lithium strontium platinum nitride LiSr2PtN2 (Pmmm) by r2SCAN => reflection dip wavelength λ_dip 490 nm, reflectance at the local minimum of the reflection spectrum 27 %
zirconium manganese boride ZrMn3B2 (P6/mmm) by r2SCAN => optical reflectivity R at 450 nm 47 %, optical reflectivity R at 550 nm 50 %, optical reflectivity R at 633 nm 51 %, optical reflectivity R at 650 nm 52 %
Cu3Fe2(SeO3)6 (P21/c) by r2SCAN+U => C46 -0.3 GPa
yttrium palladium germanide Y2Pd2Ge (C2/c) by r2SCAN => ρλ along the worst axis 55.4 ×10⁻¹⁶ Ω m²
Zr2Cu2Zn (P4/mbm) by r2SCAN => number of 4d electrons per zirconium atom in filled states 3.3, DOS-weighted average of E − EF over occupied Zr 4d states -1.97 eV, number of 3d electrons per copper atom in filled states 9.6, DOS-weighted average of E − EF over occupied Cu 3d states -3.74 eV, number of 3d electrons per zinc atom in filled states 9.9, DOS-weighted average of E − EF over occupied Zn 3d states -6.95 eV
silver tungsten sulfide Ag2WS4 (I-42m) by r2SCAN+rVV10 => number of 4d electrons per silver atom in filled states 9.7, occupied Ag 4d band center relative to the valence band maximum -3.91 eV, number of 5d electrons per tungsten atom in filled states 4.7, number of 3p electrons per sulfur atom in filled states 4.5, occupied S 3p band center relative to the valence band maximum -3.10 eV
Y4NiCu3 intermetallic (Pmm2) by r2SCAN => Y 4d PDOS at EF (states/eV/Y atom) 0.96, Ni 3d PDOS at EF (states/eV/Ni atom) 0.25, Cu 3d PDOS at EF (states/eV/Cu atom) 0.067
Fe2Pd6Ga intermetallic (Fmmm) by r2SCAN => ΔEf -0.30 eV atom⁻¹